Calculated properties

At the DFT (r2SCAN) level, rhombohedral PtBa$_{4}$O$_{6}$ (space group R$\bar{3}$c) shows a density of 7.25 g/cm³, an energy above competing phases of -27 meV/atom and a cohesive energy of 5.17 eV/atom.
According to DFT (r2SCAN), V2PdC (space group P63/mmc) has a density of 7.80 g/cm³, an energy above competing phases of 23 meV/atom, a cohesive energy of 5.75 eV/atom and a states at Fermi level of 0.75 per eV per atom.
According to r²SCAN+rVV10, hexagonal Zn$_{5}$Dy (space group P6/mmm) has a density of 8.35 g/cm³, an energy above competing phases of -4 meV/atom and a states at Fermi level of 0.29 per eV per atom.
According to DFT (r2SCAN), triclinic PtSi$_{3}$P$_{2}$ (space group P1) has a density of 5.51 g/cm³, an energy above competing phases of -61 meV/atom and a cohesive energy of 4.87 eV/atom.